| compound | system | functional | remark | result |
|---|---|---|---|---|
| short-circuited Pt/o-Hf0.5Zr0.5O2/Pt heterostructure (polar Pca2_1 phase, all layers (111)-oriented) | 6 cation layers, ordered cation arrangement, fcc platinum pseudomorphic to the film, single ferroelectric domain, abrupt junctions, P relative to centrosymmetric cubic fluorite | LDA on r²SCAN+rVV10 geometries | the same calculation in HSE06 missed its lab check; an electrode reconstructed | conduction-band offset from the electrode Fermi level (P away from the interface) 2.04 eV; φBn at the interface where P points from the film into the electrode 2.05 eV; hole Schottky barrier height with polarization pointing away from the interface 1.92 eV; hole injection barrier at the electrode to which the polarization points 1.92 eV |
| a shorted capacitor of wurtzite Al0.67Sc0.33N (0001) between Ti-ended TiN(111) electrodes | 8 cation planes thick, ordered alloy with zigzag chains of the rarer cation, rock-salt TiN strained to fit the film, abrupt single-domain model | PBEsol in Quantum ESPRESSO on r²SCAN+rVV10 geometries | the same calculation in HSE06 missed its lab check; the electrode is strained by up to 5.6% | conduction-band offset from the electrode Fermi level (P away from the interface) 0.57 eV; φBn at the interface where P points from the film into the electrode 1.52 eV; hole Schottky barrier height with polarization pointing away from the interface 2.36 eV; hole injection barrier at the electrode to which the polarization points 1.41 eV |
| wurtzite-type Zn0.67Mg0.33O(0001) capacitor with N-terminated TiN(111) electrodes at zero bias | 8 cation layers, ordered alloy whose minority cations form zigzag chains, rocksalt TiN pseudomorphic to the film, single ferroelectric domain, abrupt junctions | HSE06 band edges on the r²SCAN+rVV10 line-up | this method missed its lab check; the electrode is strained by up to 6.1%; an electrode reconstructed; a band edge is near the Fermi level in r2SCAN+rVV10, so carriers may spill into the film | conduction-band offset from the electrode Fermi level (P away from the interface) 0.64 eV; φBn at the interface where P points from the film into the electrode 1.48 eV; hole Schottky barrier height with polarization pointing away from the interface 2.80 eV; hole injection barrier at the electrode to which the polarization points 1.96 eV |
| short-circuited metal-insulator-metal stack (metal: Ni(111), insulator: wurtzite GaN(0001)) | 8-cation-plane slab, fcc Ni epitaxially strained to the slab, atomically abrupt contacts, no domain walls | PBEsol with a finer k-mesh on r²SCAN+rVV10 geometries | the same calculation in HSE06 missed its lab check; in GaN, electron barriers came out too high and hole barriers too low | conduction-band offset from the electrode Fermi level (P away from the interface) 0.62 eV; φBn at the interface where P points from the film into the electrode 1.12 eV; hole Schottky barrier height with polarization pointing away from the interface 1.26 eV; hole injection barrier at the electrode to which the polarization points 0.77 eV |
| shorted BaTiO3 FeCAP (P4mm phase, (001) orientation) with RuO2-terminated SrRuO3(001) on both sides | film: 17 cation layers, termination: BaO, biaxial strain: -1%, electrodes: SrRuO3 (cubic perovskite) strained to the film, model: abrupt single-domain | PBEsol on r²SCAN+rVV10 geometries | the same calculation in HSE06 missed its lab check; sensitive to spin; a band edge is near the Fermi level in r2SCAN+rVV10, so carriers may spill into the film | conduction-band offset from the electrode Fermi level (P away from the interface) 0.86 eV; φBn at the interface where P points from the film into the electrode -0.02 eV; hole Schottky barrier height with polarization pointing away from the interface 0.96 eV; hole injection barrier at the electrode to which the polarization points 1.85 eV |
| a shorted capacitor of tetragonal (P4mm) BaTiO3 (001) between SrO-ended SrMoO3(001) electrodes | 17 cation planes thick, ending in TiO2, cubic perovskite SrMoO3 strained to fit the film, abrupt single-domain model | RPBE on r²SCAN+rVV10 geometries | the same calculation in HSE06 missed its lab check; carriers spilled into the film in r2SCAN+rVV10, so barriers and fields reflect a pinned band edge, not the interface | conduction-band offset from the electrode Fermi level (P away from the interface) 0.14 eV; φBn at the interface where P points from the film into the electrode -0.31 eV; hole Schottky barrier height with polarization pointing away from the interface 1.76 eV; hole injection barrier at the electrode to which the polarization points 2.20 eV |
| shorted FeCAP made of (001)-oriented Pca21 ZrO2 and Mo(110) electrodes | abrupt single-domain model, 8 cation planes across the film, bcc Mo lattice-matched to the film by strain, cubic fluorite as the polarization reference | PBEsol with a finer k-mesh on r²SCAN+rVV10 geometries | the same calculation in HSE06 missed its lab check | conduction-band offset from the electrode Fermi level (P away from the interface) 1.25 eV; φBn at the interface where P points from the film into the electrode 1.07 eV; hole Schottky barrier height with polarization pointing away from the interface 2.60 eV; hole injection barrier at the electrode to which the polarization points 2.77 eV |
| orthorhombic (Pca2_1) Hf0.5Zr0.5O2(001) ferroelectric capacitor with Ti-terminated TiN(111) electrodes at zero bias | single-domain ordered alloy with 8 cation layers, abrupt contacts to rock-salt TiN strained to the film's lattice, zero of polarization at cubic fluorite, polarized away from the top contact, where 1/6 O is added per outermost cation | r²SCAN+rVV10 | the same calculation in HSE06 missed its lab check; the film became distorted at an interface | conduction-band offset from the electrode Fermi level (P away from the interface) 0.80 eV; φBn at the interface where P points from the film into the electrode 0.52 eV; hole Schottky barrier height with polarization pointing away from the interface 3.79 eV; hole injection barrier at the electrode to which the polarization points 4.06 eV |
| a shorted capacitor of wurtzite Al0.67Sc0.33N (0001) between Ir(110) electrodes | 8 cation planes thick, ordered alloy with zigzag chains of the rarer cation, fcc Ir strained to fit the film, abrupt single-domain model | TASK on r²SCAN+rVV10 geometries | the same calculation in HSE06 missed its lab check | conduction-band offset from the electrode Fermi level (P away from the interface) 2.29 eV; φBn at the interface where P points from the film into the electrode 1.59 eV; hole Schottky barrier height with polarization pointing away from the interface 1.49 eV; hole injection barrier at the electrode to which the polarization points 2.20 eV |
| short-circuited IrAl(110)/wurtzite AlN(0001)/IrAl(110) capacitor | tFE = 8 cation layers, IrAl (CsCl type) strained to match the FE, single domain, abrupt metal/FE interfaces | HSE06 band edges on the r²SCAN+rVV10 line-up | this method missed its lab check; the electrode is strained by up to 5.8%; sensitive to the k-mesh | conduction-band offset from the electrode Fermi level (P away from the interface) 3.16 eV; φBn at the interface where P points from the film into the electrode 3.20 eV; hole Schottky barrier height with polarization pointing away from the interface 2.51 eV; hole injection barrier at the electrode to which the polarization points 2.47 eV |
| a shorted capacitor of tetragonal (P4mm) BaTiO3 (001) between Au(001) electrodes | 17 cation planes thick, ending in BaO, fcc Au strained to fit the film, abrupt single-domain model | r²SCAN+rVV10 | the same calculation in HSE06 missed its lab check | conduction-band offset from the electrode Fermi level (P away from the interface) 1.40 eV; φBn at the interface where P points from the film into the electrode 0.91 eV; hole Schottky barrier height with polarization pointing away from the interface 0.82 eV; hole injection barrier at the electrode to which the polarization points 1.31 eV |
| a shorted capacitor of polar (Pca21) Hf0.5Zr0.5O2 (001) between W(110) electrodes | 8 cation planes thick, ordered alloy, bcc W strained to fit the film, abrupt single-domain model, polarization counted from cubic fluorite, with Ta in place of all the outermost cations and 1/2 O added for each outermost cation at its top interface, polarized away from the top interface | HSE06 band edges on the r²SCAN+rVV10 line-up | this method missed its lab check | conduction-band offset from the electrode Fermi level (P away from the interface) 2.39 eV; φBn at the interface where P points from the film into the electrode 2.41 eV; hole Schottky barrier height with polarization pointing away from the interface 3.42 eV; hole injection barrier at the electrode to which the polarization points 3.40 eV |
| a shorted capacitor of polar (Pca21) Hf0.5Zr0.5O2 (001) between Rh(001) electrodes | 8 cation planes thick, ordered alloy, fcc Rh strained to fit the film, abrupt single-domain model, polarization counted from cubic fluorite | HSE06 band edges on the r²SCAN+rVV10 line-up | this method missed its lab check; the electrode is strained by up to 6.2%; an electrode reconstructed | conduction-band offset from the electrode Fermi level (P away from the interface) 2.68 eV; φBn at the interface where P points from the film into the electrode 3.07 eV; hole Schottky barrier height with polarization pointing away from the interface 3.09 eV; hole injection barrier at the electrode to which the polarization points 2.70 eV |
| wurtzite-type AlN(0001) capacitor with Hf-terminated HfN(111) electrodes at zero bias | 8-cation-layer monodomain film, abrupt interfaces, NaCl-type HfN strained to match | TASK on r²SCAN+rVV10 geometries | the same calculation in HSE06 missed its lab check | conduction-band offset from the electrode Fermi level (P away from the interface) 1.27 eV; φBn at the interface where P points from the film into the electrode 3.00 eV; hole Schottky barrier height with polarization pointing away from the interface 4.78 eV; hole injection barrier at the electrode to which the polarization points 3.05 eV |
| shorted FeCAP made of (001)-oriented Pca21 Hf0.5Zr0.5O2 and Mo(110) electrodes | 8 cation layers thick, ordered alloy, bcc Mo strained to match the film, abrupt interfaces, single domain, polarization relative to cubic fluorite, 1/2 extra N per outermost cation at the top interface, P pointing away from that interface | PBEsol on r²SCAN+rVV10 geometries | the same calculation in HSE06 missed its lab check | conduction-band offset from the electrode Fermi level (P away from the interface) 1.26 eV; φBn at the interface where P points from the film into the electrode 1.27 eV; hole Schottky barrier height with polarization pointing away from the interface 2.79 eV; hole injection barrier at the electrode to which the polarization points 2.78 eV |
| wurtzite-type ZnO(0001) capacitor with Si-terminated CoSi2(111) electrodes at zero bias | 8 cation layers thick, fluorite-structure CoSi2 strained to match the film, single domain with abrupt interfaces | RPBE on r²SCAN+rVV10 geometries | the same calculation in HSE06 missed its lab check; an electrode reconstructed; carriers spilled into the film in r2SCAN+rVV10, so barriers and fields reflect a pinned band edge, not the interface | conduction-band offset from the electrode Fermi level (P away from the interface) -1.12 eV; φBn at the interface where P points from the film into the electrode -0.27 eV; hole Schottky barrier height with polarization pointing away from the interface 2.03 eV; hole injection barrier at the electrode to which the polarization points 1.18 eV |
| short-circuited metal-insulator-metal stack (metal: Mo(110), insulator: wurtzite Al0.67Sc0.33N(0001)) | bcc molybdenum constrained to the film's in-plane cell, ordered alloy 6 cationic layers thick with minority cations along zigzag chains, one domain, sharp interfaces | PBEsol on r²SCAN+rVV10 geometries | the same calculation in HSE06 missed its lab check; the film is so thin that its interfaces distort its middle | conduction-band offset from the electrode Fermi level (P away from the interface) 0.68 eV; φBn at the interface where P points from the film into the electrode 1.15 eV; hole Schottky barrier height with polarization pointing away from the interface 2.10 eV; hole injection barrier at the electrode to which the polarization points 1.63 eV |
| shorted Mo(110)/t-HfO2(100) (P42/nmc)/Mo(110) capacitor | 8 cation planes thick, clamped to the polar phase's lattice, pseudocubic indices, fourfold axis in the plane along the polar phase's long axis, bcc Mo strained to fit the film, abrupt single-domain model | RPBE on r²SCAN+rVV10 geometries | the same calculation in HSE06 missed its lab check | (φn,top + φn,bottom)/2 1.36 eV; ΦBp (mean of top and bottom interfaces) 3.30 eV |
| wurtzite-type Al0.75Y0.25N(0001) capacitor with Nb-terminated NbN(111) electrodes at zero bias | 8 cation layers, ordered alloy whose minority cations form zigzag chains, rocksalt NbN pseudomorphic to the film, single ferroelectric domain, abrupt junctions | r²SCAN+rVV10 | the same calculation in HSE06 missed its lab check; the electrode is strained by up to 7.4%; an electrode reconstructed | conduction-band offset from the electrode Fermi level (P away from the interface) 0.89 eV; φBn at the interface where P points from the film into the electrode 1.19 eV; hole Schottky barrier height with polarization pointing away from the interface 2.40 eV; hole injection barrier at the electrode to which the polarization points 2.10 eV |
| short-circuited metal-insulator-metal stack (metal: Pd(111), insulator: wurtzite ZnO(0001)) | 8-cation-plane slab, fcc Pd epitaxially strained to the slab, atomically abrupt contacts, no domain walls | self-consistent HSE06 on r²SCAN+rVV10 geometries | the same calculation in HSE06 missed its lab check; sensitive to spin; a band edge is near the Fermi level in r2SCAN+rVV10, so carriers may spill into the film; a hybrid is unreliable in the metal | conduction-band offset from the electrode Fermi level (P away from the interface) 0.75 eV; φBn at the interface where P points from the film into the electrode 0.99 eV; hole Schottky barrier height with polarization pointing away from the interface 1.80 eV; hole injection barrier at the electrode to which the polarization points 1.56 eV |
| orthorhombic (Pca2_1) Hf0.5Zr0.5O2(001) ferroelectric capacitor with Ta-terminated TaC(111) electrodes at zero bias | ordered alloy, 8 cation layers thick, TaC (NaCl structure) strained to the film's in-plane lattice, single-domain state, abrupt interfaces, polarization zero at cubic fluorite | HSE06 band edges on the r²SCAN+rVV10 line-up | this method missed its lab check | conduction-band offset from the electrode Fermi level (P away from the interface) 1.51 eV; φBn at the interface where P points from the film into the electrode 2.09 eV; hole Schottky barrier height with polarization pointing away from the interface 4.28 eV; hole injection barrier at the electrode to which the polarization points 3.70 eV |
| short-circuited metal-insulator-metal stack (metal: Al(111), insulator: wurtzite Al0.67Sc0.33N(0001)) | 8 cation planes thick, ordered alloy with zigzag chains of the rarer cation, fcc Al strained to fit the film, abrupt single-domain model, with 1 N removed and 1 O added for each outermost cation at its top interface, polarized toward the top interface | PBEsol on r²SCAN+rVV10 geometries | the same calculation in HSE06 missed its lab check; an electrode reconstructed; carriers spilled into the film in r2SCAN+rVV10, so barriers and fields reflect a pinned band edge, not the interface | conduction-band offset from the electrode Fermi level (P away from the interface) 0.51 eV; φBn at the interface where P points from the film into the electrode -0.47 eV; hole Schottky barrier height with polarization pointing away from the interface 2.01 eV; hole injection barrier at the electrode to which the polarization points 2.99 eV |
| orthorhombic (Pca2_1) ZrO2(001) ferroelectric capacitor with N-terminated WN(0001) electrodes at zero bias | MFM stack with abrupt interfaces, single-domain FE of 8 cation layers, NiAs-type WN strained to the FE lattice, P counted from nonpolar cubic fluorite | TASK on r²SCAN+rVV10 geometries | the same calculation in HSE06 missed its lab check; the electrode is strained by up to 6.8%; an electrode reconstructed | conduction-band offset from the electrode Fermi level (P away from the interface) 1.67 eV; φBn at the interface where P points from the film into the electrode 3.48 eV; hole Schottky barrier height with polarization pointing away from the interface 3.48 eV; hole injection barrier at the electrode to which the polarization points 1.67 eV |
| orthorhombic (Pca2_1) ZrO2(001) ferroelectric capacitor with Mo-terminated MoN(0001) electrodes at zero bias | MFM stack with abrupt interfaces, single-domain FE of 8 cation layers, NiAs-type MoN strained to the FE lattice, P counted from nonpolar cubic fluorite | PBEsol on r²SCAN+rVV10 geometries | the same calculation in HSE06 missed its lab check; the electrode is strained by up to 7.6% | conduction-band offset from the electrode Fermi level (P away from the interface) 0.96 eV; φBn at the interface where P points from the film into the electrode 1.62 eV; hole Schottky barrier height with polarization pointing away from the interface 2.89 eV; hole injection barrier at the electrode to which the polarization points 2.22 eV |
| short-circuited RhAl/BaTiO3/RhAl (001) heterostructure with Rh-terminated RhAl and with BaTiO3 in the tetragonal P4mm phase | film: 17 cation layers, termination: TiO2, electrodes: RhAl (CsCl prototype) strained to the film, model: abrupt single-domain | RPBE on r²SCAN+rVV10 geometries | the same calculation in HSE06 missed its lab check; the electrode is strained by up to 5.7%; carriers spilled into the film in r2SCAN+rVV10, so barriers and fields reflect a pinned band edge, not the interface | conduction-band offset from the electrode Fermi level (P away from the interface) 0.20 eV; φBn at the interface where P points from the film into the electrode -0.26 eV; hole Schottky barrier height with polarization pointing away from the interface 1.70 eV; hole injection barrier at the electrode to which the polarization points 2.16 eV |
| tetragonal P4mm PbTiO3(001) ferroelectric capacitor with Rh(001) electrodes under short-circuit boundary conditions | 17 cation planes thick, ending in PbO, fcc Rh strained to fit the film, abrupt single-domain model | spin-polarized r²SCAN+rVV10 on geometries relaxed without spin | the same calculation in HSE06 missed its lab check | conduction-band offset from the electrode Fermi level (P away from the interface) 1.02 eV; φBn at the interface where P points from the film into the electrode 0.80 eV; hole Schottky barrier height with polarization pointing away from the interface 1.03 eV; hole injection barrier at the electrode to which the polarization points 1.25 eV |
| a shorted capacitor of wurtzite Al0.75Y0.25N (0001) between Cu(111) electrodes | 8 cation planes thick, ordered alloy with zigzag chains of the rarer cation, fcc Cu strained to fit the film, abrupt single-domain model | PBEsol on r²SCAN+rVV10 geometries | the same calculation in HSE06 missed its lab check | conduction-band offset from the electrode Fermi level (P away from the interface) 1.19 eV; φBn at the interface where P points from the film into the electrode 1.27 eV; hole Schottky barrier height with polarization pointing away from the interface 1.54 eV; hole injection barrier at the electrode to which the polarization points 1.46 eV |
| short-circuited capacitor of tetragonal P4mm KNbO3(001) with VN(001) electrodes | 17 cation planes thick, ending in NbO2, rock-salt VN strained to fit the film, abrupt single-domain model | HSE06 band edges on the r²SCAN+rVV10 line-up | this method missed its lab check; sensitive to the k-mesh; carriers spilled into the film in r2SCAN+rVV10, so barriers and fields reflect a pinned band edge, not the interface | conduction-band offset from the electrode Fermi level (P away from the interface) -0.11 eV; φBn at the interface where P points from the film into the electrode -0.14 eV; hole Schottky barrier height with polarization pointing away from the interface 3.02 eV; hole injection barrier at the electrode to which the polarization points 3.05 eV |
| wurtzite Al0.75Sc0.25N(0001) capacitor with Co(0001) electrodes under short-circuit boundary conditions | t = 8 cation layers, cation-ordered alloy (minority species in zigzag chains), Co (hcp) lattice-matched to the film by straining the metal, abrupt monodomain model | HSE06 band edges on the r²SCAN+rVV10 line-up | this method missed its lab check; an electrode reconstructed | conduction-band offset from the electrode Fermi level (P away from the interface) 2.32 eV; φBn at the interface where P points from the film into the electrode 2.66 eV; hole Schottky barrier height with polarization pointing away from the interface 2.75 eV; hole injection barrier at the electrode to which the polarization points 2.41 eV |
| capacitor stack at 0 V (film: wurtzite Ga0.67Sc0.33N (0001), both electrodes: N-terminated MoN (0001)) | thickness 8 cation layers, zigzag-chain ordering of the minority cation, MoN in the NiAs structure strained to the film's in-plane lattice, single domain, abrupt interfaces | PBEsol with a finer k-mesh on r²SCAN+rVV10 geometries | the same calculation in HSE06 missed its lab check; an electrode reconstructed | conduction-band offset from the electrode Fermi level (P away from the interface) 2.50 eV; φBn at the interface where P points from the film into the electrode 2.29 eV; hole Schottky barrier height with polarization pointing away from the interface 0.53 eV; hole injection barrier at the electrode to which the polarization points 0.73 eV |
| shorted FeCAP made of (001)-oriented Pca21 ZrO2 and Al(111) electrodes | tFE = 8 cation layers, Al (fcc) strained to the FE, abrupt interfaces, single domain, P referenced to Fm-3m fluorite | PBEsol on r²SCAN+rVV10 geometries | the same calculation in HSE06 missed its lab check; the electrode is strained by up to 6.5% | conduction-band offset from the electrode Fermi level (P away from the interface) 1.15 eV; φBn at the interface where P points from the film into the electrode 1.22 eV; hole Schottky barrier height with polarization pointing away from the interface 2.65 eV; hole injection barrier at the electrode to which the polarization points 2.59 eV |
| shorted FeCAP made of (111)-oriented Pca21 Hf0.5Zr0.5O2 and Ru(0001) electrodes | 6 cation planes thick, ordered alloy, hcp Ru strained to fit the film, abrupt single-domain model, polarization counted from cubic fluorite, with 1 O removed for each outermost cation at its top interface, polarized away from the top interface | PBEsol with a finer k-mesh on r²SCAN+rVV10 geometries | the same calculation in HSE06 missed its lab check | conduction-band offset from the electrode Fermi level (P away from the interface) 1.34 eV; φBn at the interface where P points from the film into the electrode 1.69 eV; hole Schottky barrier height with polarization pointing away from the interface 2.68 eV; hole injection barrier at the electrode to which the polarization points 2.33 eV |